Relaxed structures from a DFT study of Pd on Al's site in Al7BN8 (Cm)

They can include metastable forms and reference structures, such as a clean host or a free molecule. Learned potentials proposed many of the starting structures, and made any amorphous part.

A periodic cell (Al41B6N48Pd, charge +3), relaxed in r2SCAN with forces of up to 0.26 eV/Å left:
96
Lattice="9.7657 0 0.0055 4.8829 -9.1373 0.0027 -0.0177 0 -10.5579" pbc="T T T"
Al 5.005 -0.019 -10.551
N 12.892 -6.097 -10.531
Al 9.886 -3.062 -10.545
N 8.01 -3.049 -10.535
N 3.125 -0.014 -10.541
N 5.523 -7.646 -9.718
Al 7.469 -7.649 -9.659
Al 12.203 -7.591 -9.734
Al 2.468 -4.602 -9.653
Al 7.368 -4.532 -9.653
Al 7.345 -1.574 -9.658
Al 2.49 -1.502 -9.655
N 10.345 -7.595 -9.629
N 10.36 -4.601 -9.628
N 5.483 -4.543 -9.636
N 5.47 -1.558 -9.633
N 10.37 -1.503 -9.631
Pd 4.942 -7.691 -7.872
Al 9.831 -4.564 -7.862
Al 4.91 -4.53 -7.894
Al 9.788 -1.624 -7.896
Al 4.959 -1.522 -7.861
N 7.903 -7.753 -7.79
Al 9.836 -7.63 -7.849
N 12.711 -7.457 -7.788
N 3.017 -4.693 -7.786
N 7.902 -4.453 -7.794
N 7.903 -1.656 -7.809
N 3.031 -1.391 -7.789
N 5.53 -6.065 -6.978
Al 7.431 -6.097 -6.976
N 10.594 -6.096 -7.008
N 5.702 -3.069 -7.006
B 7.329 -3.082 -6.969
N 10.42 -3.059 -6.982
Al 2.492 -3.037 -6.961
N 0.89 -0.094 -6.972
B 2.558 -0.016 -6.982
N 5.528 -0.003 -6.994
B 12.204 -5.988 -6.934
Al 7.347 -0.074 -6.948
N 12.73 -6.081 -5.396
N 7.854 -3.053 -5.406
N 2.98 -0.006 -5.411
N 8.009 -6.1 -5.255
N 3.133 -3.05 -5.25
Al 9.751 -3.063 -5.264
Al 4.887 -0.007 -5.26
N 8.014 0 -5.257
Al 4.838 -6.096 -5.209
Al 9.89 -6.098 -5.235
Al 5.002 -3.049 -5.245
Al 0.099 -0.015 -5.174
N 5.498 -7.595 -4.361
Al 7.387 -7.586 -4.351
N 10.367 -7.645 -4.353
Al 12.238 -7.648 -4.354
N 5.503 -4.602 -4.366
Al 7.385 -4.605 -4.357
N 10.371 -4.552 -4.352
Al 2.504 -1.568 -4.355
N 10.385 -1.565 -4.356
N 5.494 -1.503 -4.359
Al 7.369 -1.505 -4.355
Al 2.482 -4.523 -4.347
Al 4.947 -7.63 -2.575
Al 9.837 -7.608 -2.57
Al 4.952 -4.552 -2.582
Al 9.834 -4.588 -2.572
Al 4.954 -1.54 -2.578
Al 9.839 -1.53 -2.574
N 12.8 -7.748 -2.522
N 7.92 -7.491 -2.515
N 7.916 -4.71 -2.516
N 3.041 -4.443 -2.518
N 3.037 -1.656 -2.518
N 7.925 -1.397 -2.52
B 7.328 -0.013 -1.751
N 5.713 -6.102 -1.745
B 7.349 -6.102 -1.736
N 10.428 -6.097 -1.712
Al 12.264 -6.089 -1.713
B 2.453 -3.052 -1.723
N 5.546 -3.051 -1.719
Al 7.384 -3.054 -1.704
N 10.591 -3.052 -1.736
N 0.665 -0.001 -1.723
Al 2.509 -0.007 -1.712
N 5.71 -0.005 -1.742
N 7.863 -6.095 -0.115
N 2.979 -3.055 -0.114
N 7.856 -0.013 -0.113
Al 9.769 -6.082 -0.007
Al 4.999 -6.026 -0.025
Al 4.874 -3.043 -0.014
Al 9.729 -0.08 -0.044

A periodic cell (Al41B6N48Pd, charge -3), relaxed in r2SCAN with forces of up to 0.28 eV/Å left:
96
Lattice="9.7657 0 0.0055 4.8829 -9.1373 0.0027 -0.0177 0 -10.5579" pbc="T T T"
Al 4.875 -9.112 -10.499
Al 5.022 -6.105 -10.521
Al 9.763 -6.092 -10.549
N 12.9 -6.081 -10.524
N 8.015 -3.056 -10.528
Al 4.871 -3.046 -10.541
Al 9.893 -3.045 -10.52
N 3.162 -0.026 -10.53
Al 5.022 -0.007 -10.533
N 5.626 -7.627 -9.841
N 10.37 -7.593 -9.678
Al 7.405 -7.658 -9.611
Al 12.288 -7.575 -9.595
Al 2.486 -4.605 -9.619
N 10.37 -4.595 -9.624
N 5.478 -4.536 -9.634
Al 7.356 -4.549 -9.632
N 5.518 -1.553 -9.643
Al 7.395 -1.557 -9.624
Al 2.497 -1.493 -9.622
N 10.388 -1.518 -9.636
Al 5.005 -1.525 -7.85
Al 9.801 -1.417 -7.85
Pd 4.535 -7.986 -7.835
N 8.016 -7.758 -7.784
Al 9.99 -7.604 -7.835
N 3.002 -4.64 -7.788
Al 4.93 -4.629 -7.839
N 7.894 -4.465 -7.806
Al 9.78 -4.504 -7.847
N 7.87 -1.74 -7.771
N 3.123 -1.435 -7.818
N 12.309 -7.303 -7.75
Al 12.35 -9.094 -6.99
Al 7.352 -6.15 -6.986
N 5.561 -6.04 -6.953
B 12.085 -6.021 -6.985
N 5.688 -3.063 -7.007
B 7.308 -3.067 -7.02
Al 2.476 -3.006 -6.987
N 10.395 -3.004 -7.003
B 2.54 -0.027 -6.981
N 5.583 -0.036 -6.967
N 10.471 -5.973 -6.95
N 1.059 -0.186 -6.898
N 7.857 -3.065 -5.376
Al 5 -9.098 -5.326
Al 4.858 -6.118 -5.318
N 12.714 -6.062 -5.346
Al 4.996 -3.056 -5.262
Al 9.756 -3.023 -5.282
N 3.068 -0.002 -5.325
Al 4.932 -0.004 -5.262
N 7.996 -6.101 -5.226
Al 9.853 -6.068 -5.219
N 3.114 -3.03 -5.247
N 7.989 -0.013 -5.199
Al 7.374 -7.598 -4.356
Al 12.266 -7.632 -4.353
Al 7.346 -4.609 -4.371
Al 2.489 -4.525 -4.353
Al 2.482 -1.533 -4.363
Al 7.38 -1.513 -4.354
N 5.494 -7.592 -4.338
N 10.388 -7.621 -4.335
N 5.469 -4.593 -4.343
N 10.371 -4.518 -4.332
N 5.506 -1.522 -4.337
N 10.365 -1.531 -4.342
Al 4.966 -7.633 -2.561
Al 9.837 -7.604 -2.566
Al 4.952 -4.556 -2.575
Al 9.833 -4.569 -2.567
Al 4.949 -1.538 -2.574
Al 9.834 -1.51 -2.575
N 12.809 -7.737 -2.501
N 7.922 -7.494 -2.499
N 7.921 -4.688 -2.519
N 3.036 -4.435 -2.505
N 3.035 -1.653 -2.507
N 7.92 -1.415 -2.506
N 5.714 -6.069 -1.751
B 7.34 -6.087 -1.697
N 10.435 -6.084 -1.718
Al 12.278 -6.093 -1.683
B 2.461 -3.046 -1.702
N 5.543 -3.044 -1.705
Al 7.384 -3.049 -1.69
N 10.591 -3.047 -1.722
N 0.653 -0.021 -1.715
Al 2.488 -0.001 -1.67
N 5.709 -0.004 -1.745
B 7.348 -0.007 -1.7
N 7.901 -6.07 -0.127
N 2.992 -3.051 -0.113
N 7.861 -0.01 -0.141

A periodic cell (Al41B6N48Pd, charge -2, atomic moments summing to 0.8 μB), relaxed in r2SCAN with forces of up to 0.26 eV/Å left:
96
Lattice="9.7657 0 0.0055 4.8829 -9.1373 0.0027 -0.0177 0 -10.5579" pbc="T T T"
Al 5.013 -6.109 -10.516
N 12.896 -6.092 -10.533
Al 4.869 -3.052 -10.546
N 8.012 -3.06 -10.536
Al 9.89 -3.055 -10.528
Al -0.015 -0.003 -10.53
N 3.148 -0.026 -10.535
Al 5.01 -0.014 -10.542
N 5.592 -7.659 -9.786
N 10.347 -7.597 -9.677
Al 7.405 -7.666 -9.608
Al 12.245 -7.579 -9.634
Al 2.484 -4.61 -9.631
N 10.367 -4.603 -9.633
N 5.475 -4.543 -9.632
Al 7.355 -4.55 -9.635
N 5.51 -1.556 -9.647
Al 7.384 -1.565 -9.642
Al 2.496 -1.499 -9.632
N 10.385 -1.523 -9.642
Pd 4.583 -7.923 -7.873
Al 9.789 -4.514 -7.855
Al 4.991 -1.523 -7.859
Al 9.818 -1.451 -7.861
N 7.991 -7.757 -7.782
Al 9.932 -7.604 -7.847
N 12.375 -7.319 -7.785
N 3.002 -4.655 -7.795
Al 4.934 -4.616 -7.837
N 7.899 -4.451 -7.806
N 7.888 -1.707 -7.792
N 3.106 -1.429 -7.815
Al 12.301 -9.117 -7.015
Al 7.356 -6.133 -6.98
N 10.489 -5.997 -6.97
B 12.106 -6.023 -7.006
N 5.696 -3.05 -7.012
B 7.316 -3.066 -7.016
Al 2.486 -3.018 -6.987
N 10.407 -3.014 -7.005
B 2.532 -0.023 -6.989
N 5.561 -0.021 -6.982
N 5.565 -6.021 -6.937
N 1.025 -0.147 -6.934
N 12.724 -6.068 -5.365
N 7.864 -3.058 -5.392
Al 5.044 -9.122 -5.287
N 12.914 -9.136 -5.256
Al 4.87 -6.093 -5.298
Al 5.01 -3.051 -5.262
N 3.128 -3.038 -5.251
Al 9.764 -3.035 -5.287
N 3.047 -0.007 -5.344
Al 4.917 -0.002 -5.27
N 8.008 -6.098 -5.231
Al 9.867 -6.074 -5.232
Al 7.382 -7.591 -4.359
Al 12.274 -7.635 -4.373
Al 7.359 -4.606 -4.37
Al 2.497 -4.531 -4.36
Al 2.5 -1.547 -4.361
Al 7.395 -1.497 -4.378
N 5.5 -7.588 -4.343
N 10.395 -7.629 -4.348
N 5.483 -4.584 -4.333
N 10.379 -4.526 -4.341
N 5.518 -1.508 -4.349
N 10.383 -1.548 -4.345
Al 4.965 -7.635 -2.568
Al 9.843 -7.608 -2.576
Al 4.957 -4.559 -2.568
Al 9.837 -4.575 -2.576
Al 4.96 -1.54 -2.581
Al 9.842 -1.517 -2.577
N 12.809 -7.744 -2.517
N 7.926 -7.497 -2.506
N 7.923 -4.694 -2.519
N 3.04 -4.441 -2.51
N 3.044 -1.657 -2.513
N 7.926 -1.411 -2.526
N 5.712 -6.086 -1.738
B 7.34 -6.096 -1.702
N 10.433 -6.089 -1.722
Al 12.276 -6.098 -1.696
B 2.463 -3.056 -1.709
Al 7.387 -3.05 -1.701
N 10.593 -3.052 -1.727
N 5.547 -3.045 -1.706
N 0.659 -0.019 -1.721
Al 2.497 -0.008 -1.685
N 5.712 -0.005 -1.748
B 7.345 -0.006 -1.715
N 7.883 -6.086 -0.123
N 2.99 -3.056 -0.118
N 7.859 -0.011 -0.142
Al 9.767 -6.095 -0.002

A periodic cell (Al41B6N48Pd, atomic moments summing to 0.8 μB), relaxed in r2SCAN with forces of up to 0.23 eV/Å left:
96
Lattice="9.7657 0 0.0055 4.8829 -9.1373 0.0027 -0.0177 0 -10.5579" pbc="T T T"
Al 4.867 -3.052 -10.553
Al 4.994 -6.098 -10.519
N 12.888 -6.085 -10.542
N 8.009 -3.052 -10.532
Al 9.887 -3.059 -10.535
N 3.132 -0.02 -10.534
Al 4.997 -0.018 -10.544
N 5.534 -7.682 -9.707
N 10.323 -7.594 -9.66
Al 12.19 -7.556 -9.691
Al 7.374 -1.557 -9.652
Al 7.399 -7.672 -9.614
Al 2.473 -4.601 -9.645
N 10.357 -4.604 -9.63
N 5.473 -4.549 -9.627
Al 7.353 -4.541 -9.639
N 5.502 -1.556 -9.641
Al 2.499 -1.504 -9.641
N 10.38 -1.517 -9.638
Al 9.857 -7.609 -7.854
Al 4.917 -4.593 -7.857
Al 9.801 -4.539 -7.853
Al 4.984 -1.526 -7.861
Al 9.857 -1.542 -7.864
Pd 4.705 -7.822 -7.806
N 7.954 -7.76 -7.782
N 12.518 -7.314 -7.838
N 3.002 -4.667 -7.8
N 7.893 -4.443 -7.791
N 7.93 -1.626 -7.81
N 3.095 -1.426 -7.807
Al 12.246 -9.128 -6.984
Al 7.372 -6.133 -6.975
N 10.512 -6.043 -6.99
B 12.127 -6.024 -7.017
N 5.713 -3.059 -7.01
B 7.326 -3.077 -6.986
Al 2.502 -3.032 -6.977
N 10.424 -3.044 -6.988
N 1.012 -0.111 -6.976
B 2.548 -0.036 -6.99
N 5.541 0 -6.991
N 5.529 -6.055 -6.941
N 12.722 -6.075 -5.384
N 7.867 -3.049 -5.399
N 3.028 -0.009 -5.363
Al 9.786 -9.136 -5.26
N 12.936 -9.119 -5.277
N 3.141 -3.045 -5.251
Al 5.018 -3.047 -5.252
Al 9.765 -3.048 -5.274
Al 5.062 -9.136 -5.247
Al 4.853 -6.09 -5.249
N 8.006 -6.096 -5.242
Al 9.876 -6.082 -5.236
Al 7.389 -7.587 -4.351
Al 12.265 -7.633 -4.369
Al 7.374 -4.605 -4.36
Al 2.492 -4.531 -4.36
Al 2.513 -1.558 -4.357
N 10.393 -1.556 -4.351
N 5.523 -1.499 -4.356
Al 7.401 -1.487 -4.376
N 5.505 -7.588 -4.344
N 10.388 -7.633 -4.349
N 5.495 -4.59 -4.342
N 10.375 -4.536 -4.343
Al 4.959 -7.632 -2.568
Al 9.843 -7.605 -2.572
Al 4.958 -4.558 -2.567
Al 9.835 -4.579 -2.572
Al 4.967 -1.538 -2.58
Al 9.847 -1.52 -2.578
N 12.806 -7.743 -2.521
N 7.926 -7.494 -2.505
N 7.92 -4.699 -2.513
N 3.041 -4.439 -2.518
N 3.049 -1.654 -2.516
N 7.931 -1.398 -2.524
B 12.223 -9.136 -1.722
N 5.706 -6.097 -1.725
B 7.335 -6.101 -1.703
N 10.429 -6.09 -1.714
Al 12.27 -6.088 -1.709
B 2.464 -3.052 -1.716
N 5.549 -3.046 -1.709
Al 7.388 -3.049 -1.702
N 10.595 -3.05 -1.731
N 0.666 -0.011 -1.723
Al 2.506 -0.008 -1.695
N 5.715 -0.002 -1.741
N 12.748 -9.133 -0.115
N 7.857 -6.099 -0.109
N 2.987 -3.055 -0.121
Al 9.749 -6.089 -0.005
Al 9.764 -0.034 -0.006

A periodic cell (Al41B6N48Pd, atomic moments summing to 2.4 μB), relaxed in r2SCAN with forces of up to 0.17 eV/Å left:
96
Lattice="9.7657 0 0.0055 4.8829 -9.1373 0.0027 -0.0177 0 -10.5579" pbc="T T T"
N 12.89 -6.089 -10.53
N 8.012 -3.044 -10.529
Al 9.889 -3.05 -10.529
N 3.135 -0.014 -10.54
Al 5.002 -0.008 -10.542
N 5.557 -7.64 -9.812
Al 7.409 -7.649 -9.651
Al 12.211 -7.57 -9.667
N 10.336 -7.589 -9.643
Al 2.479 -4.6 -9.642
N 10.367 -4.596 -9.629
N 5.481 -4.537 -9.637
Al 7.363 -4.535 -9.642
Al 7.369 -1.555 -9.644
Al 2.492 -1.493 -9.639
N 5.494 -1.547 -9.636
N 10.374 -1.499 -9.631
Pd 4.858 -7.72 -7.872
Al 4.93 -4.568 -7.864
Al 9.815 -4.557 -7.854
Al 9.829 -1.561 -7.857
Al 4.962 -1.521 -7.858
N 7.911 -7.761 -7.789
Al 9.837 -7.628 -7.846
N 12.553 -7.429 -7.78
N 3.015 -4.694 -7.798
N 7.909 -4.437 -7.799
N 7.916 -1.635 -7.8
N 3.061 -1.422 -7.799
Al 7.394 -6.103 -6.974
N 10.539 -6.072 -6.996
B 12.162 -6.071 -6.991
Al 2.494 -3.051 -6.978
B 7.327 -3.063 -6.99
N 10.419 -3.064 -6.987
N 5.707 -3.044 -7.012
B 2.501 -0.04 -6.972
N 5.521 -0.012 -6.982
Al 7.357 -0.003 -6.968
N 5.569 -5.995 -6.934
N 0.93 -0.165 -6.919
N 12.73 -6.089 -5.386
N 7.863 -3.051 -5.399
N 3.008 -0.012 -5.372
Al 4.861 -6.09 -5.256
Al 9.762 -3.058 -5.272
N 3.135 -3.049 -5.253
Al 5.012 -3.047 -5.255
Al 4.89 -0.006 -5.259
N 8.024 0.001 -5.255
N 8.016 -6.096 -5.241
Al 9.885 -6.091 -5.237
Al 0.133 -0.013 -5.224
N 5.498 -7.591 -4.353
Al 7.381 -7.589 -4.361
Al 12.259 -7.644 -4.359
Al 7.374 -4.604 -4.363
Al 2.495 -4.537 -4.361
Al 2.499 -1.563 -4.357
Al 7.385 -1.498 -4.363
N 10.384 -7.64 -4.346
N 5.495 -4.587 -4.347
N 10.381 -4.546 -4.344
N 10.382 -1.569 -4.341
N 5.508 -1.504 -4.349
Al 4.962 -7.628 -2.574
Al 9.84 -7.603 -2.571
Al 9.84 -4.579 -2.572
Al 4.957 -4.548 -2.577
Al 4.961 -1.535 -2.576
Al 9.842 -1.528 -2.574
N 12.808 -7.743 -2.514
N 7.923 -7.49 -2.514
N 7.924 -4.691 -2.518
N 3.042 -4.441 -2.517
N 3.045 -1.656 -2.516
N 7.927 -1.399 -2.516
N 5.713 -6.081 -1.754
N 10.597 -9.136 -1.735
B 7.343 -6.089 -1.72
N 10.432 -6.091 -1.713
Al 12.271 -6.09 -1.701
B 2.462 -3.05 -1.713
N 10.595 -3.051 -1.725
N 5.548 -3.042 -1.708
Al 7.388 -3.046 -1.697
N 0.666 -0.014 -1.739
Al 2.505 -0.006 -1.703
B 7.341 0.001 -1.722
N 12.748 -9.134 -0.11
N 7.877 -6.079 -0.123
N 2.986 -3.048 -0.115
Al 5.017 -6.065 -0.004
Al 9.765 -6.083 -0.002
Al 4.884 -3.04 0.004
Al 9.764 -0.024 -0.024

A periodic cell (Al41B6N48Pd, charge +2, atomic moments summing to 0.8 μB), relaxed in r2SCAN with forces of up to 0.20 eV/Å left:
96
Lattice="9.7657 0 0.0055 4.8829 -9.1373 0.0027 -0.0177 0 -10.5579" pbc="T T T"
N 12.895 -6.095 -10.525
Al 9.887 -3.062 -10.542
N 8.011 -3.049 -10.53
N 3.136 -0.018 -10.539
Al 5.008 -0.021 -10.545
N 5.548 -7.668 -9.707
Al 12.2 -7.578 -9.713
Al 7.36 -1.565 -9.651
Al 7.458 -7.66 -9.645
N 10.344 -7.595 -9.629
Al 2.471 -4.598 -9.645
N 10.36 -4.601 -9.626
N 5.483 -4.545 -9.631
Al 7.365 -4.534 -9.644
N 5.488 -1.559 -9.634
Al 2.5 -1.505 -9.649
N 10.381 -1.512 -9.635
Pd 4.863 -7.7 -7.86
Al 9.821 -4.557 -7.854
Al 4.905 -4.536 -7.884
Al 9.812 -1.601 -7.888
Al 4.968 -1.521 -7.861
N 7.917 -7.757 -7.785
Al 9.835 -7.622 -7.844
N 12.651 -7.384 -7.765
N 3.009 -4.679 -7.788
N 7.894 -4.447 -7.785
N 7.92 -1.626 -7.81
N 3.058 -1.402 -7.794
N 10.415 -9.136 -6.988
N 5.509 -6.051 -6.971
Al 7.405 -6.11 -6.978
N 10.56 -6.079 -6.998
B 12.178 -6.009 -6.953
N 5.705 -3.062 -7.003
B 7.32 -3.091 -6.962
N 10.417 -3.054 -6.981
Al 2.491 -3.033 -6.967
N 0.927 -0.105 -6.99
B 2.549 -0.026 -6.992
Al 7.351 -0.043 -6.95
N 12.722 -6.076 -5.386
N 7.856 -3.051 -5.401
N 2.99 -0.008 -5.398
N 12.91 -9.13 -5.255
N 7.999 -6.096 -5.252
Al 9.754 -3.057 -5.266
N 3.133 -3.049 -5.25
Al 4.887 -0.003 -5.26
Al 4.835 -6.09 -5.217
Al 9.879 -6.091 -5.235
Al 5.005 -3.045 -5.243
Al 0.125 -0.01 -5.204
N 5.496 -7.59 -4.357
Al 7.383 -7.586 -4.354
Al 12.242 -7.642 -4.356
N 5.496 -4.597 -4.356
Al 7.377 -4.604 -4.355
Al 2.504 -1.565 -4.356
N 10.385 -1.56 -4.354
N 5.502 -1.498 -4.354
Al 7.378 -1.497 -4.358
N 10.368 -7.64 -4.348
Al 2.478 -4.524 -4.349
N 10.365 -4.546 -4.344
Al 4.951 -7.631 -2.573
Al 9.839 -7.606 -2.566
Al 4.953 -4.555 -2.573
Al 9.833 -4.586 -2.567
Al 4.959 -1.539 -2.575
Al 9.845 -1.525 -2.573
N 12.803 -7.747 -2.519
N 7.922 -7.491 -2.513
N 7.916 -4.706 -2.514
N 3.04 -4.444 -2.517
N 3.042 -1.654 -2.519
N 7.93 -1.396 -2.518
N 5.712 -6.103 -1.735
B 7.347 -6.101 -1.725
N 10.431 -6.095 -1.705
Al 12.269 -6.09 -1.706
B 2.459 -3.053 -1.721
N 5.548 -3.05 -1.714
Al 7.387 -3.05 -1.699
N 10.594 -3.051 -1.734
N 0.67 -0.002 -1.72
Al 2.513 -0.008 -1.705
N 5.717 -0.003 -1.738
B 7.336 -0.005 -1.744
N 7.862 -6.097 -0.11
N 2.983 -3.057 -0.118
N 7.867 -0.002 -0.104
Al 5.011 -6.053 0
Al 9.762 -6.084 -0.001
Al 4.879 -3.046 -0.006
Al 9.749 -0.07 -0.029

A periodic cell (Al41B6N48Pd, charge -1), relaxed in r2SCAN with forces of up to 0.22 eV/Å left:
96
Lattice="9.7657 0 0.0055 4.8829 -9.1373 0.0027 -0.0177 0 -10.5579" pbc="T T T"
Al 5.019 -6.135 -10.541
N 12.913 -6.099 -10.541
N 8.03 -3.039 -10.545
Al 9.901 -3.001 -10.537
N 3.159 0 -10.478
Al 9.666 0.001 -10.461
Pd 5.272 -0.001 -10.319
N 7.807 -0.001 -10.173
Al 2.484 -4.597 -9.662
N 5.499 -4.616 -9.651
Al 7.368 -4.542 -9.661
N 5.52 -7.644 -9.616
Al 7.41 -7.641 -9.623
N 10.381 -4.52 -9.649
Al 2.527 -1.498 -9.625
N 10.401 -1.492 -9.613
Al 12.235 -7.494 -9.519
N 10.39 -7.254 -9.516
N 5.507 -1.883 -9.517
Al 7.352 -1.645 -9.521
Al 4.964 -4.579 -7.874
Al 9.848 -4.557 -7.871
N 7.909 -7.743 -7.765
Al 4.96 -7.591 -7.848
Al 9.818 -7.604 -7.834
N 3.044 -4.673 -7.814
N 7.928 -4.465 -7.812
Al 4.936 -1.531 -7.836
Al 9.842 -1.546 -7.845
N 3.028 -1.395 -7.767
N 12.811 -7.42 -7.709
N 7.928 -1.72 -7.713
N 5.694 -9.136 -7.008
N 10.434 -9.136 -7.006
N 5.547 -6.084 -6.984
Al 7.382 -6.089 -6.975
N 10.595 -6.057 -6.983
B 12.23 -6.08 -6.968
N 5.712 -3.078 -6.985
B 7.347 -3.06 -6.971
N 10.429 -3.051 -6.979
Al 2.498 -3.049 -6.979
B 2.452 -0.001 -6.996
Al 7.391 -0.001 -7.015
N 12.762 -6.06 -5.382
N 7.879 -3.079 -5.385
N 2.988 -0.002 -5.396
Al 5.007 -9.136 -5.262
Al 4.891 -6.096 -5.274
Al 9.879 -6.057 -5.263
Al 4.997 -3.081 -5.266
Al 9.773 -3.041 -5.269
Al 4.889 0 -5.29
N 8.011 -0.001 -5.274
N 8.009 -6.085 -5.244
N 3.126 -3.053 -5.248
N 5.515 -7.6 -4.36
Al 7.394 -7.59 -4.367
N 10.366 -7.603 -4.409
Al 12.241 -7.619 -4.44
Al 7.376 -4.605 -4.35
Al 2.493 -4.534 -4.353
Al 2.509 -1.548 -4.369
N 5.482 -1.534 -4.41
Al 7.358 -1.521 -4.442
N 10.396 -1.535 -4.357
N 5.5 -4.609 -4.348
N 10.383 -4.528 -4.345
N 12.836 -7.752 -2.607
Al 4.989 -7.642 -2.583
Al 9.836 -7.592 -2.603
Al 4.96 -4.571 -2.582
Al 9.843 -4.566 -2.58
Al 4.952 -1.546 -2.604
Al 9.872 -1.495 -2.579
N 7.953 -1.387 -2.61
N 7.921 -7.498 -2.514
N 7.927 -4.681 -2.516
N 3.046 -4.46 -2.519
N 3.037 -1.643 -2.518
B 7.247 -0.001 -2.281
N 5.833 0.001 -2.123
N 5.711 -6.102 -1.748
B 7.342 -6.09 -1.71
N 10.436 -6.083 -1.738
Al 12.272 -6.125 -1.699
B 2.459 -3.05 -1.711
N 5.553 -3.054 -1.74
Al 7.389 -3.015 -1.702
N 10.593 -3.034 -1.744
N 0.643 0 -1.65
Al 2.526 -0.001 -1.648
N 7.868 -6.082 -0.144
N 2.984 -3.059 -0.147
Al 9.754 -6.005 -0.029
Al 4.87 -3.132 -0.031

A periodic cell (Al41B6N48Pd, charge -1, atomic moments summing to 1.7 μB), relaxed in r2SCAN with forces of up to 0.15 eV/Å left:
96
Lattice="9.7657 0 0.0055 4.8829 -9.1373 0.0027 -0.0177 0 -10.5579" pbc="T T T"
Al 5.011 -6.114 -10.523
Al 9.757 -6.08 -10.547
N 12.9 -6.11 -10.529
Al 4.874 -3.057 -10.549
N 8.018 -3.028 -10.531
Al 9.894 -3.023 -10.519
Al -0.011 0 -10.459
N 3.02 0 -10.505
N 7.944 0 -10.216
Al 2.496 -4.603 -9.657
Al 7.378 -4.536 -9.655
N 5.533 -7.61 -9.597
Al 7.402 -7.641 -9.616
N 5.501 -4.569 -9.644
N 10.384 -4.568 -9.642
Al 2.52 -1.497 -9.619
N 10.415 -1.526 -9.593
Al 12.255 -7.562 -9.532
N 10.397 -7.419 -9.499
N 5.515 -1.717 -9.502
Al 7.372 -1.576 -9.535
Al 4.962 -4.578 -7.867
Al 9.846 -4.559 -7.864
N 7.915 -7.745 -7.755
Al 4.955 -7.59 -7.843
Al 9.823 -7.615 -7.806
N 3.045 -4.674 -7.809
N 7.929 -4.465 -7.807
Al 4.942 -1.522 -7.81
Al 9.837 -1.546 -7.84
N 3.035 -1.394 -7.757
N 12.811 -7.426 -7.704
N 7.927 -1.714 -7.707
N 5.695 -9.136 -7.004
N 5.545 -6.08 -6.977
Al 7.38 -6.088 -6.974
N 10.593 -6.06 -6.986
B 12.231 -6.084 -6.97
N 5.711 -3.076 -6.988
B 7.348 -3.056 -6.973
N 10.428 -3.056 -6.974
Al 2.497 -3.05 -6.976
B 2.451 -0.002 -6.991
N 5.553 0.001 -6.987
Al 7.392 -0.001 -7.004
N 12.76 -6.058 -5.38
N 7.877 -3.081 -5.383
N 2.984 -0.001 -5.386
Al 4.888 -6.091 -5.266
Al 9.877 -6.049 -5.265
Al 4.994 -3.088 -5.268
Al 9.77 -3.047 -5.263
Al 0.124 0.001 -5.259
Al 4.883 0 -5.283
N 8.012 -0.001 -5.265
N 8.007 -6.082 -5.242
N 3.124 -3.056 -5.244
N 5.506 -7.595 -4.357
Al 7.381 -7.586 -4.37
N 10.366 -7.597 -4.42
Al 12.242 -7.615 -4.443
Al 2.497 -1.552 -4.372
N 5.483 -1.54 -4.422
Al 7.359 -1.524 -4.446
N 10.388 -1.541 -4.354
N 5.497 -4.604 -4.332
Al 7.375 -4.604 -4.342
Al 2.492 -4.535 -4.345
N 10.38 -4.532 -4.329
N 12.833 -7.749 -2.611
Al 4.984 -7.635 -2.577
Al 9.816 -7.57 -2.637
Al 4.959 -4.563 -2.559
Al 9.842 -4.574 -2.557
Al 4.933 -1.568 -2.64
Al 9.868 -1.503 -2.574
N 7.952 -1.391 -2.613
N 7.913 -7.493 -2.524
N 7.926 -4.68 -2.504
N 3.044 -4.46 -2.508
N 3.03 -1.647 -2.527
B 7.28 -0.003 -2.284
N 5.841 0 -2.197
N 5.71 -6.095 -1.73
B 7.343 -6.089 -1.697
N 10.435 -6.103 -1.719
Al 12.274 -6.128 -1.691
B 2.46 -3.05 -1.699
N 5.552 -3.034 -1.721
Al 7.391 -3.012 -1.693
N 10.593 -3.04 -1.727
N 0.631 0 -1.676
Al 2.492 -0.001 -1.666
Pd 10.105 -9.136 -0.154
N 7.883 -6.085 -0.131
N 3 -3.054 -0.134
